First-principles data

According to r2SCAN+SOC, LaZnAl in Imma has an average volume per atom of 21.6 Å^3/atom. According to r2SCAN, Cu2Al2SeSTe2 in C2 (+1.5% [010] uniaxial strain) has an average volume per atom of 23.6 Å^3/atom.